Relaxed structures from a DFT study of Ge on Hf's site near the interface of monoclinic HfO2(001) on amorphous SiO2

They can include metastable forms and reference structures, such as a clean host or a free molecule. Learned potentials proposed many of the starting structures, and made any amorphous part.

A periodic cell (GeHf49O178Si39, charge +1, net moment 1 μB), relaxed in r2SCAN:
267
Lattice="11.4649 0 0 0.1224 11.5557 0 0 0 26.6217" pbc="T T T"
O 0.538 4.031 0.007
O 10.485 1.773 0.089
O 8.032 8.756 0.092
O 3.408 11.166 0.064
O 6.096 4.182 0.259
O 2.865 8.099 0.37
O 2.781 2.197 0.494
O 9.613 5.211 0.525
Ge 3.858 6.548 0.525
O 5.496 7.063 0.543
O 0.685 9.228 0.489
O 7.443 0.205 0.636
Hf 5.662 11.382 0.72
Hf 10.018 9.051 1.06
Hf 0.773 2.19 1.207
Hf 7.702 4.486 1.229
Hf 4.696 3.189 1.335
Hf 9.094 0.798 1.412
O 3.638 5.113 1.561
Hf 0.085 5.534 1.595
Hf 2.389 10.029 1.639
Hf 6.803 7.979 1.685
O 1.192 0.286 1.791
O 8.269 2.684 1.78
O 5.86 9.718 1.904
O 10.588 7.334 1.972
O 5.456 1.489 2.332
O 7.712 6.169 2.428
O 10.106 10.684 2.39
O 0.898 3.755 2.512
O 10.792 1.742 2.725
O 8.584 8.674 2.72
O 3.884 11.029 2.742
O 6.262 4.032 2.794
O 1.552 6.282 2.818
O 3.228 8.511 2.764
O 3.52 2.961 3.132
O 10.285 5.105 3.205
O 8.128 0.573 3.288
O 1.133 9.742 3.263
O 5.842 7.574 3.445
Hf 0.199 0.029 3.671
Hf 7.127 2.315 3.689
Hf 2.558 4.699 3.695
Hf 9.474 6.977 3.723
Hf 4.807 9.378 3.779
Hf 3.951 1.125 3.996
Hf 8.638 10.317 4.129
Hf 10.843 3.355 4.158
Hf 6.281 5.694 4.171
Hf 1.769 7.949 4.161
O 1.928 0.83 4.382
O 8.84 3.049 4.493
O 4.286 5.406 4.456
O 6.649 10.032 4.476
O 11.192 7.578 4.556
O 5.839 1.34 5.006
O 1.303 3.692 5.072
O 8.201 5.946 5.095
O 10.524 10.588 5.051
O 3.67 8.26 5.235
O 11.15 1.503 5.338
O 4.347 10.77 5.338
O 6.587 3.801 5.368
O 2.052 6.117 5.405
O 8.929 8.409 5.373
O 3.577 2.112 5.854
O 10.483 4.402 5.944
O 1.348 9.009 5.911
O 8.258 11.328 5.933
O 5.943 6.605 6.038
Hf 1.589 1.76 6.292
Hf 10.834 8.64 6.35
Hf 6.256 10.977 6.306
Hf 8.464 4.075 6.351
Hf 3.916 6.385 6.396
Hf 9.892 0.44 6.724
Hf 5.302 2.774 6.716
Hf 0.756 5.087 6.794
Hf 7.683 7.365 6.797
Hf 3.101 9.672 6.769
O 2.135 11.479 7.033
O 8.959 2.26 7.125
O 4.367 4.556 7.141
O 6.696 9.139 7.102
O 11.309 6.881 7.231
O 6.192 1.068 7.645
O 10.87 10.294 7.644
O 1.638 3.37 7.694
O 8.566 5.668 7.759
O 3.992 7.963 7.803
O 0.087 1.307 7.949
O 4.768 10.532 7.933
O 7.002 3.643 7.989
O 2.43 5.93 8.036
O 9.339 8.209 8.03
O 8.815 0.1 8.52
O 4.248 2.438 8.519
O 1.99 9.316 8.508
O 11.143 4.725 8.613
O 6.657 7.047 8.682
Hf 7.9 1.893 8.91
Hf 1.075 11.134 8.886
Hf 3.314 4.228 8.981
Hf 5.657 8.82 8.96
Hf 10.221 6.535 9.08
Hf 4.689 0.615 9.291
Hf 0.149 2.912 9.378
Hf 7.091 5.22 9.446
Hf 9.373 9.847 9.367
Hf 2.49 7.57 9.474
O 2.695 0.264 9.668
O 7.386 9.548 9.727
O 9.626 2.457 9.863
O 5.086 4.899 9.864
O 0.521 7.113 9.924
O 6.581 0.855 10.246
O 11.256 10.145 10.206
O 2.016 3.193 10.295
O 8.961 5.394 10.399
O 4.432 7.747 10.408
O 0.451 1.01 10.549
O 7.325 3.307 10.537
O 5.127 10.247 10.516
O 2.826 5.621 10.638
O 9.684 7.936 10.727
O 4.307 1.637 11.066
O 2.108 8.852 11.113
O 8.962 10.97 11.136
O 11.246 3.882 11.258
Hf 2.304 1.22 11.537
O 6.712 6.121 11.522
Hf 9.208 3.637 11.601
Hf 4.705 5.927 11.645
Hf 7.054 10.47 11.609
Hf 0.111 8.261 11.723
Hf 6.124 2.204 11.801
Hf 10.747 11.547 11.841
Hf 3.855 9.475 11.915
Hf 1.549 4.603 12.041
Hf 8.411 7.04 12.389
O 7.52 8.768 12.373
O 3.022 11.155 12.353
O 5.002 3.859 12.495
O 1.464 6.887 12.579
O 10.987 9.842 12.716
O 9.634 1.67 12.793
O 2.532 2.897 12.848
O 7.206 0.677 12.877
O 4.009 7.714 13.011
O 7.601 3.081 13.052
O 9.35 4.943 13.102
O 5.457 10.51 13.088
O 0.689 0.662 13.154
O 10.485 7.075 13.167
O 3.283 5.396 13.28
O 4.768 1.592 13.606
Si 3.989 3.101 13.551
Si 2.715 6.89 13.603
Si 8.246 1.713 13.65
O 0.473 4.786 13.662
Si 10.586 5.592 13.951
Si 5.027 0.045 14.25
O 1.596 9.828 14.266
O 8.096 6.948 14.366
Si 0.833 11.298 14.478
O 3.88 3.511 15.065
O 2.3 7.407 15.081
O 3.929 11.011 15.087
O 10.793 11.037 15.079
O 8.206 1.677 15.272
O 6.137 0.249 15.393
Si 1.594 8.798 15.537
O 10.416 5.405 15.553
O 8.935 9.151 15.576
O 1.537 0.426 15.715
Si 8.232 7.683 15.779
O 11.503 8.626 15.917
Si 10.349 9.779 16.018
Si 6.896 1.385 16.239
Si 2.903 11.12 16.316
O 6.007 2.742 16.431
O 6.761 7.823 16.413
Si 4.614 3.589 16.489
O 2.414 9.604 16.696
O 4.786 5.169 16.764
O 9.052 6.934 16.993
Si 10.271 5.882 17.09
O 3.55 2.981 17.531
O 10.288 10.29 17.535
O 3.436 0.321 17.572
O 0.175 6.594 17.584
O 7.223 0.776 17.701
O 4.58 7.714 17.68
Si 6.1 8.303 17.789
Si 4.214 6.147 17.928
O 6.367 9.885 17.858
O 2.636 5.983 18.128
O 10.026 4.721 18.242
Si 3.105 1.694 18.38
O 1.531 1.712 18.706
Si 7.065 11.069 18.71
Si 1.227 6.386 18.785
Si 10.102 10.578 19.099
O 6.679 7.676 19.189
O 4.995 5.642 19.254
O 8.5 10.686 19.381
O 10.771 0.378 19.466
O 1.386 7.742 19.635
O 4.016 1.729 19.7
Si 10.73 4.402 19.701
O 0.668 5.213 19.748
Si 0.409 1.485 19.856
O 5.963 11.35 19.859
O 11.04 2.852 19.987
Si 6.164 6.41 20.05
O 10.788 9.394 19.984
O 7.397 5.423 20.34
Si 0.787 8.931 20.52
O 1.857 10.159 20.472
Si 4.858 0.77 20.678
O 9.817 4.866 20.965
O 1.215 1.039 21.218
O 5.905 1.673 21.506
O 5.482 6.792 21.49
O 3.716 0.01 21.578
Si 8.342 4.987 21.574
Si 2.23 11.278 21.596
O 5.256 4.147 21.97
O 0.678 8.471 22.084
O 7.781 3.565 22.182
Si 6.282 2.959 22.372
Si 5.031 5.647 22.536
O 8.265 6.151 22.733
O 3.51 5.72 23.024
O 1.748 10.66 23.045
Si 0.867 9.332 23.438
O 6.044 2.441 23.904
O 5.936 5.796 23.879
Si 7.338 6.561 24.006
O 10.867 9.686 24.02
O 1.607 4.604 24.231
O 10.146 0.589 24.303
O 7.068 8.121 24.274
O 11.22 2.869 24.39
Si 3.127 5.032 24.435
O 8.328 10.309 24.484
O 3.535 1.307 24.594
O 1.575 8.482 24.636
O 10.577 5.335 24.685
Si 9.856 10.658 24.796
Si 4.782 2.346 24.883
O 4.054 3.792 24.907
Si 0.275 4.263 25.018
Si 11.086 1.508 25.194
Si 7.298 9.36 25.302
O 8.083 6.006 25.354
O 3.255 6.132 25.581
O 1.114 0.969 25.668
Si 9.645 6.067 25.759
O 5.983 10.143 25.77
Si 2.741 0.966 25.974
O 10.126 7.629 25.971
Si 1.411 8.077 26.186
O 5.211 1.796 26.369
O 10.01 10.688 26.416
O 0.673 6.657 26.483

A periodic cell (GeHf49O178Si39), relaxed in r2SCAN:
267
Lattice="11.4649 0 0 0.1224 11.5557 0 0 0 26.6217" pbc="T T T"
O 3.341 11.121 0.025
O 10.48 1.777 0.113
O 0.494 4.003 0.092
O 1.098 6.545 0.067
O 8.035 8.719 0.068
O 6.261 3.681 0.241
O 2.765 2.17 0.512
O 9.619 5.378 0.498
O 6.35 6.152 0.525
Ge 4.538 6.293 0.49
O 0.789 9.14 0.495
O 7.48 0.249 0.611
Hf 5.706 11.324 0.739
O 4.756 7.966 0.858
Hf 9.921 9.098 1.11
Hf 0.772 2.211 1.243
Hf 7.652 4.588 1.209
Hf 4.72 3.065 1.32
Hf 9.057 0.913 1.47
O 3.887 4.989 1.502
Hf 0.18 5.577 1.618
Hf 6.707 7.903 1.61
Hf 2.313 10.104 1.626
O 1.158 0.3 1.821
O 8.335 2.772 1.877
O 10.615 7.387 1.962
O 6.052 9.806 2.009
O 5.509 1.461 2.378
O 10.068 10.73 2.384
O 0.942 3.759 2.549
O 7.792 6.194 2.592
O 3.115 8.578 2.711
O 8.549 8.691 2.714
O 3.905 11.043 2.687
O 10.8 1.772 2.764
O 6.277 4.078 2.797
O 1.631 6.238 2.891
O 3.53 2.911 3.164
O 10.339 5.14 3.244
O 8.107 0.603 3.329
O 1.067 9.768 3.282
O 5.799 7.541 3.422
Hf 0.17 0.04 3.706
Hf 7.131 2.37 3.701
Hf 9.457 6.985 3.715
Hf 4.799 9.363 3.696
Hf 2.594 4.652 3.751
Hf 3.966 1.095 4.012
Hf 1.756 7.957 4.14
Hf 8.588 10.32 4.12
Hf 10.844 3.391 4.171
Hf 6.319 5.708 4.189
O 1.926 0.812 4.403
O 8.857 3.064 4.541
O 4.312 5.381 4.492
O 6.625 9.986 4.533
O 11.2 7.583 4.567
O 5.841 1.347 5.037
O 1.312 3.68 5.109
O 10.485 10.588 5.057
O 8.229 5.947 5.171
O 3.659 8.247 5.197
O 4.332 10.753 5.308
O 11.147 1.496 5.365
O 6.597 3.803 5.388
O 2.062 6.104 5.448
O 8.924 8.411 5.378
O 3.578 2.101 5.879
O 1.347 9.018 5.915
O 10.499 4.395 5.988
O 8.238 11.325 5.951
O 5.953 6.63 6.052
Hf 1.588 1.751 6.3
Hf 10.835 8.635 6.337
Hf 6.24 10.968 6.306
Hf 8.477 4.079 6.374
Hf 3.928 6.382 6.391
Hf 9.877 0.431 6.722
Hf 5.306 2.765 6.721
Hf 3.102 9.662 6.741
Hf 0.771 5.089 6.811
Hf 7.697 7.365 6.811
O 2.14 11.469 7.044
O 8.962 2.253 7.15
O 6.709 9.141 7.135
O 4.374 4.553 7.16
O 11.312 6.88 7.248
O 10.87 10.293 7.646
O 6.195 1.067 7.669
O 1.644 3.366 7.719
O 8.574 5.666 7.807
O 3.998 7.97 7.792
O 4.763 10.535 7.927
O 0.093 1.3 7.963
O 7.007 3.643 8.006
O 9.344 8.207 8.04
O 2.442 5.929 8.062
O 8.814 0.093 8.534
O 4.251 2.432 8.535
O 1.994 9.306 8.506
O 11.153 4.725 8.646
O 6.652 7.038 8.7
Hf 7.9 1.886 8.915
Hf 1.081 11.123 8.88
Hf 3.32 4.22 8.986
Hf 5.66 8.816 8.954
Hf 10.226 6.53 9.085
Hf 4.697 0.608 9.291
Hf 0.156 2.902 9.382
Hf 9.377 9.843 9.362
Hf 7.097 5.215 9.458
Hf 2.493 7.569 9.464
O 2.701 0.251 9.677
O 7.392 9.533 9.741
O 9.631 2.448 9.877
O 5.091 4.887 9.88
O 0.529 7.112 9.932
O 11.258 10.133 10.208
O 6.586 0.841 10.261
O 2.022 3.177 10.312
O 8.961 5.396 10.436
O 4.426 7.736 10.411
O 5.13 10.236 10.516
O 0.457 0.997 10.556
O 7.329 3.297 10.55
O 2.827 5.604 10.652
O 9.689 7.928 10.733
O 4.314 1.627 11.077
O 2.109 8.853 11.117
O 8.967 10.96 11.146
O 11.252 3.865 11.276
Hf 2.311 1.205 11.536
O 6.708 6.115 11.534
Hf 9.215 3.623 11.606
Hf 4.704 5.919 11.647
Hf 7.062 10.451 11.611
Hf 0.119 8.254 11.719
Hf 6.131 2.19 11.806
Hf 10.752 11.535 11.839
Hf 3.856 9.464 11.911
Hf 1.559 4.585 12.04
Hf 8.421 7.02 12.37
O 7.537 8.752 12.382
O 3.035 11.147 12.367
O 5.008 3.843 12.511
O 1.469 6.885 12.584
O 11.001 9.835 12.721
O 9.641 1.651 12.806
O 7.209 0.659 12.889
O 2.537 2.88 12.857
O 4.01 7.713 13.021
O 7.607 3.064 13.066
O 9.361 4.922 13.111
O 5.465 10.486 13.091
O 0.697 0.653 13.156
O 10.491 7.062 13.166
O 3.289 5.388 13.29
O 4.776 1.572 13.618
Si 3.995 3.079 13.556
Si 2.719 6.882 13.605
Si 8.251 1.694 13.656
O 0.491 4.78 13.671
Si 10.599 5.58 13.942
Si 5.032 0.022 14.247
O 1.601 9.812 14.27
O 8.096 6.917 14.354
Si 0.835 11.281 14.471
O 3.876 3.479 15.073
O 2.303 7.392 15.088
O 3.931 10.989 15.085
O 10.791 11.021 15.066
O 8.208 1.65 15.281
O 6.139 0.214 15.398
O 10.422 5.391 15.543
Si 1.598 8.784 15.54
O 8.94 9.116 15.574
O 1.535 0.405 15.717
Si 8.223 7.65 15.763
O 11.507 8.617 15.924
Si 10.347 9.764 16.003
Si 6.899 1.35 16.242
Si 2.906 11.102 16.311
O 6.006 2.705 16.442
O 6.748 7.808 16.385
Si 4.617 3.557 16.492
O 2.417 9.588 16.701
O 4.803 5.138 16.756
O 9.019 6.886 16.987
Si 10.254 5.852 17.077
O 3.553 2.96 17.542
O 10.272 10.308 17.508
O 3.453 0.301 17.562
O 0.132 6.594 17.59
O 7.228 0.737 17.703
O 4.565 7.686 17.65
Si 6.089 8.265 17.769
Si 4.188 6.121 17.894
O 6.366 9.844 17.866
O 2.604 5.949 18.04
O 10.04 4.658 18.201
Si 3.12 1.663 18.384
O 1.547 1.66 18.719
Si 1.22 6.357 18.749
Si 7.07 11.029 18.711
Si 10.107 10.552 19.08
O 4.916 5.622 19.25
O 6.661 7.608 19.157
O 8.507 10.644 19.38
O 10.775 0.343 19.479
O 1.428 7.706 19.597
O 4.035 1.696 19.699
Si 10.74 4.355 19.665
O 0.672 5.179 19.714
Si 0.426 1.438 19.87
O 10.813 9.346 19.913
O 5.975 11.313 19.864
O 11.068 2.814 19.985
Si 6.13 6.348 20.018
O 7.344 5.318 20.252
O 1.877 10.123 20.446
Si 0.807 8.895 20.47
Si 4.879 0.743 20.682
O 9.794 4.824 20.896
O 1.225 0.98 21.231
O 5.934 1.658 21.485
Si 8.319 4.97 21.496
O 5.493 6.745 21.469
Si 2.254 11.219 21.596
O 3.858 11.529 21.573
O 5.245 4.113 21.987
O 0.658 8.421 22.02
O 7.774 3.578 22.191
Si 6.285 2.935 22.384
O 8.271 6.234 22.539
Si 5.077 5.622 22.556
O 1.794 10.553 23.029
O 3.583 5.714 23.108
Si 0.814 9.281 23.38
O 6.071 5.776 23.833
O 6.028 2.375 23.895
Si 7.428 6.639 23.876
O 10.814 9.761 23.851
O 7.063 8.175 24.189
O 10.134 0.645 24.323
O 11.292 2.921 24.434
O 3.447 1.376 24.546
O 1.781 4.636 24.47
O 8.327 10.345 24.489
Si 3.298 5.101 24.585
O 1.337 8.341 24.609
O 10.79 5.443 24.725
Si 9.864 10.687 24.764
Si 4.773 2.303 24.89
O 4.185 3.81 25.027
Si 0.38 4.285 25.107
O 8.311 6.159 25.131
Si 11.093 1.543 25.22
Si 7.316 9.359 25.29
O 3.655 6.267 25.619
O 1.099 0.962 25.679
Si 9.783 6.193 25.725
O 6.004 10.133 25.771
O 10.441 7.729 25.898
Si 2.737 0.958 25.964
Si 0.68 7.929 26.034
O 5.091 1.599 26.331
O 10.103 10.605 26.359

A periodic cell (GeHf49O178Si39, charge -2), relaxed in r2SCAN:
267
Lattice="11.4649 0 0 0.1224 11.5557 0 0 0 26.6217" pbc="T T T"
O 3.372 11.25 0.033
O 10.445 1.847 0.096
O 0.518 4.04 0.074
O 0.999 6.665 0.093
O 2.898 8.553 0.205
O 7.937 8.976 0.173
O 6.06 3.929 0.255
O 6.764 6.431 0.441
O 2.743 2.251 0.487
O 9.611 5.314 0.508
O 0.584 9.261 0.494
O 7.37 0.209 0.692
Hf 5.592 11.3 0.694
Ge 4.095 6.595 0.839
Hf 9.989 9.03 0.951
Hf 0.739 2.224 1.225
Hf 7.585 4.697 1.154
Hf 9.028 0.859 1.411
Hf 4.647 3.124 1.358
Hf 0.138 5.609 1.574
Hf 2.369 10.036 1.559
O 3.576 4.89 1.688
Hf 6.896 7.876 1.692
O 1.159 0.31 1.774
O 8.237 2.744 1.802
O 5.725 9.549 1.778
O 10.59 7.365 2.009
O 5.465 1.473 2.382
O 10.057 10.719 2.395
O 0.9 3.76 2.543
O 10.776 1.767 2.741
O 7.818 6.112 2.719
O 8.571 8.657 2.72
O 3.919 11.024 2.683
O 6.21 4.1 2.793
O 3.174 8.525 2.755
O 1.575 6.278 2.897
O 3.486 2.846 3.224
O 8.122 0.609 3.32
O 10.363 5.143 3.29
O 1.106 9.735 3.255
O 5.827 7.522 3.452
Hf 0.184 0.004 3.625
Hf 7.135 2.371 3.612
Hf 2.621 4.66 3.634
Hf 9.493 6.962 3.731
Hf 4.805 9.315 3.688
Hf 3.978 1.056 3.998
Hf 10.858 3.374 4.141
Hf 1.761 7.947 4.142
Hf 8.651 10.321 4.067
Hf 6.322 5.678 4.216
O 1.925 0.772 4.405
O 6.643 10.052 4.409
O 8.844 3.084 4.514
O 4.3 5.39 4.503
O 11.212 7.585 4.602
O 5.856 1.333 5.03
O 1.308 3.658 5.102
O 10.52 10.563 5.055
O 8.236 5.939 5.238
O 3.668 8.229 5.226
O 11.136 1.478 5.342
O 4.345 10.723 5.313
O 6.589 3.795 5.385
O 8.923 8.409 5.387
O 2.048 6.106 5.452
O 3.587 2.051 5.905
O 1.356 9.018 5.932
O 8.263 11.3 5.932
O 10.501 4.371 6.001
O 5.95 6.611 6.087
Hf 6.265 10.975 6.242
Hf 1.587 1.746 6.25
Hf 8.483 4.068 6.345
Hf 10.841 8.636 6.33
Hf 3.916 6.368 6.374
Hf 9.894 0.422 6.688
Hf 5.31 2.745 6.691
Hf 3.112 9.659 6.731
Hf 0.777 5.07 6.771
Hf 7.705 7.353 6.803
O 8.961 2.234 7.136
O 6.695 9.134 7.094
O 2.139 11.462 7.051
O 4.362 4.53 7.152
O 11.305 6.866 7.25
O 6.208 1.053 7.654
O 1.65 3.362 7.718
O 10.873 10.295 7.655
O 8.58 5.655 7.835
O 3.996 7.965 7.806
O 4.771 10.536 7.922
O 0.091 1.303 7.953
O 7.012 3.637 8
O 9.346 8.207 8.045
O 2.444 5.927 8.06
O 8.82 0.09 8.527
O 4.273 2.427 8.544
O 1.997 9.306 8.515
O 11.159 4.718 8.653
O 6.662 7.045 8.716
Hf 7.907 1.878 8.887
Hf 5.663 8.818 8.923
Hf 1.085 11.122 8.857
Hf 3.32 4.208 8.959
Hf 10.235 6.522 9.064
Hf 4.707 0.599 9.266
Hf 9.382 9.846 9.342
Hf 0.162 2.897 9.358
Hf 7.106 5.209 9.436
Hf 2.496 7.565 9.443
O 2.709 0.244 9.678
O 7.393 9.545 9.724
O 9.633 2.448 9.877
O 5.093 4.894 9.867
O 0.53 7.118 9.931
O 11.257 10.127 10.211
O 6.588 0.836 10.251
O 2.021 3.168 10.309
O 4.423 7.734 10.415
O 0.458 0.992 10.547
O 7.33 3.296 10.541
O 8.957 5.403 10.46
O 5.133 10.23 10.509
O 2.821 5.595 10.642
O 9.687 7.926 10.736
O 4.318 1.614 11.078
O 2.105 8.861 11.116
O 8.963 10.962 11.142
O 11.253 3.864 11.276
Hf 2.317 1.2 11.515
O 6.704 6.116 11.541
Hf 9.217 3.631 11.593
Hf 4.703 5.926 11.618
Hf 7.059 10.45 11.59
Hf 0.116 8.267 11.7
Hf 6.131 2.192 11.782
Hf 10.746 11.537 11.821
Hf 3.848 9.467 11.895
Hf 1.559 4.581 12.018
Hf 8.422 7.018 12.345
O 7.539 8.752 12.368
O 3.033 11.151 12.381
O 5.003 3.837 12.497
O 1.461 6.896 12.573
O 10.998 9.846 12.725
O 9.634 1.645 12.815
O 2.529 2.877 12.847
O 7.197 0.663 12.884
O 4 7.737 13.03
O 7.6 3.071 13.056
O 9.371 4.91 13.127
O 5.464 10.482 13.09
O 0.679 0.652 13.154
O 10.485 7.067 13.163
O 3.292 5.401 13.269
Si 3.989 3.074 13.534
O 4.762 1.569 13.622
Si 8.237 1.7 13.646
Si 2.713 6.888 13.587
O 0.505 4.79 13.668
Si 10.611 5.588 13.934
Si 5.017 0.018 14.236
O 8.067 6.918 14.343
O 1.588 9.805 14.266
Si 0.812 11.269 14.456
O 3.865 3.499 15.047
O 2.289 7.382 15.08
O 3.926 10.978 15.089
O 10.779 11.012 15.084
O 8.178 1.67 15.277
O 6.117 0.223 15.396
O 10.452 5.431 15.546
Si 1.583 8.772 15.528
O 8.924 9.108 15.574
O 1.519 0.398 15.7
Si 8.188 7.65 15.748
O 11.491 8.601 15.912
Si 10.333 9.748 16.006
Si 6.868 1.367 16.233
Si 2.884 11.093 16.299
O 5.966 2.718 16.445
O 6.719 7.84 16.381
Si 4.571 3.567 16.479
O 2.393 9.58 16.693
O 4.734 5.148 16.763
O 8.963 6.867 16.975
Si 10.226 5.869 17.077
O 3.488 2.955 17.501
O 10.255 10.267 17.522
O 3.406 0.296 17.561
O 4.522 7.706 17.619
O 7.198 0.756 17.696
O 11.523 6.651 17.651
Si 6.043 8.289 17.76
Si 4.127 6.149 17.89
O 6.308 9.873 17.866
O 2.54 6.007 18.045
O 10.017 4.653 18.176
Si 3.061 1.667 18.362
O 1.487 1.672 18.694
Si 7.025 11.054 18.709
Si 1.163 6.388 18.789
Si 10.069 10.546 19.088
O 4.849 5.659 19.247
O 6.592 7.641 19.156
O 8.464 10.651 19.364
O 10.729 0.35 19.46
O 3.977 1.723 19.672
Si 10.688 4.363 19.658
O 0.633 5.169 19.711
O 1.363 7.708 19.679
Si 0.375 1.448 19.858
O 5.94 11.365 19.862
O 11.008 2.819 19.974
Si 6.059 6.383 20.03
O 10.761 9.36 19.953
O 7.279 5.356 20.228
Si 0.749 8.914 20.544
O 1.825 10.138 20.469
Si 4.828 0.792 20.676
O 9.728 4.855 20.859
O 1.182 1.005 21.212
O 5.86 1.739 21.457
Si 8.257 5.024 21.482
O 5.412 6.788 21.465
O 3.688 0.009 21.555
Si 2.206 11.246 21.612
O 5.173 4.179 22.019
O 0.594 8.48 22.093
O 7.713 3.627 22.158
Si 6.223 2.998 22.389
O 8.203 6.296 22.495
Si 5.017 5.694 22.6
O 1.752 10.611 23.043
O 3.553 5.849 23.2
Si 0.795 9.325 23.472
O 6.035 5.836 23.837
O 6.035 2.387 23.881
Si 7.443 6.6 23.93
O 10.818 9.825 23.967
O 10.103 0.714 24.302
O 7.179 8.137 24.315
O 11.227 3.003 24.418
O 1.778 4.612 24.434
O 3.461 1.414 24.546
O 8.294 10.403 24.483
Si 3.27 5.137 24.65
O 1.413 8.406 24.632
O 10.833 5.552 24.761
Si 9.818 10.772 24.805
Si 4.786 2.345 24.9
O 4.193 3.838 24.922
O 8.319 5.831 25.019
Si 0.366 4.353 25.099
Si 11.053 1.625 25.204
Si 7.297 9.422 25.329
O 1.076 1.045 25.646
Si 9.715 6.197 25.741
O 5.925 10.186 25.669
O 3.547 6.175 25.808
Si 2.712 1.044 25.952
O 10.001 7.747 25.971
Si 1.449 8.135 26.246
O 5.132 1.674 26.342
O 9.989 10.792 26.411
